r2SCAN+rVV10 run on a-HfO2 with OH coverage of 6.7 nm⁻², surface Hf atom (bonded to 6 O, and to N of the adsorbate; 3.2 Å below the adsorbate-free surface's top heavy atom) beside intact adsorbed trimethyl(pyrrolidino)silane, coverage 0.84 per nm² (remark: one small patch, and a learned potential made the glass) finished: min. Hf-O bond distance = 2.02 Å, longest Hf–O bond length = 2.28 Å, Hf–N bond length to the adsorbate = 2.68 Å